First-principles data

Within r2SCAN with HSE06 band edges + a hydrogenic model with r2SCAN's band mass, C replacing Ga in monoclinic Ga2O3 (4i site, CN = 4 (O), mean d = 1.85 Å) (remark: the host's gap may be too narrow; this method missed its lab check) is found to have a transition level above valence band (+1/0) of 4.17 eV and a transition level below conduction band (+1/0) of 0.03 eV.
A vacancy of Si next to interstitial Li in diamond cubic Si in Fd-3m (net spin 2 μB at charge -1 and 1 μB at charge -2) was studied in HSE06 (remark: the spin is unsure), where its transition level above valence band (-1/-2) equals 0.99 eV and its transition level below conduction band (-1/-2) equals 0.15 eV.